Simulation summary

At the DFT-r2SCAN level, In2V2O7 [C2/m, monoclinic] shows an OH adsorption free energy of 0.06 eV, an OER overpotential of 1.92 V, a reaction free energy of the OH* → O* step of 0.63 eV and a distance of the descriptor ΔG(*O) − ΔG(*OH) from 1.6 eV of 0.97 eV.
According to DFT-r2SCAN, ordered HfGe0.25Si1.75 [P-1, triclinic] has a ΔH_f of -0.5 eV atom⁻¹.
According to DFT-r2SCAN, PbLaO [P4/nmm, tetragonal] has a bulk elastic modulus of 62 GPa.
According to r²SCAN+rVV10, the (11-20) face of Zr6FeAl2 [P-62m, hexagonal] has a γ_surf of 1.9 J/m2.